DFT results

## calcium metaborate(I)
r2SCAN results
B quadrupolar coupling magnitude: 2.53 MHz
highest pure quadrupole resonance frequency of boron: 1.32 MHz

## PtRh2Zn3Zr3 (P-62m)
r2SCAN results
small-sphere absorption in water over the 400–700 nm range: 13 μm²/μm³
small-sphere absorption in water over the 700–1350 nm range: 5.7 μm²/μm³

## KTiPSe5 (C2/m)
r2SCAN with spin–orbit coupling results
valence-band spin-splitting energy: 0.00 meV
linear spin-splitting coefficient for holes: 0.00 eV Å
CB spin splitting: 0.00 meV
SOC-induced spin-splitting parameter α (conduction band): 0.00 eV Å

## Cr2SiTe6Tl2 (C2/m)
HSE06 results
computed Eg: 0.0 eV